{"compound": "Ga at the Si site near the Si3N4-on-GaN polar-face interfaces", "system": "5.6 Å into the amorphous Si3N4 from interface 1, the Ga face, (0001), of GaN against Si3N4, at a site bonded to 4 N", "method": "r²SCAN", "remark": "one site in one model; shallow levels aren't counted; includes a wider rearrangement of the stack; its depth differs with its charge", "lowest-energy charge state with the Fermi level at the GaN valence band edge [e]": 1, "thermodynamically stable charge state at E_F = E_CBM in GaN [e]": -1}